r2SCAN+rVV10 run on IrCoNi2Al4 (R-3m) finished: average DOS within approximately ±0.4 eV of the Fermi level = 0.360 states/eV per atom, near-E_F spin polarization = -18.75 %, largest single-site spin moment (m_max) = 1.247 μB
DFT-r2SCAN run on KNa2Cu3P2 (R-3m), Na-site Mg (Mg_Na), 1 out of 8 finished: calculated widest gap in the density of states around E_F = 0.361 eV, calculated HOMO-LUMO energy gap ΔE_HL = 0.000 eV
DFT-r2SCAN run on Mg2Zn5Te7 (Imm2), Al substituting for Zn (site 2 of 3), 1 in 10 finished: calculated widest gap in the density of states around E_F = 1.883 eV, calculated HOMO-LUMO energy gap ΔE_HL = 0.000 eV
DFT-PBEsol run on MgHfZrPd (P4mm), (110) surface plane, 9.2 Å slab finished: average DOS within approximately ±0.2 eV of the Fermi level = 0.812 states/eV per atom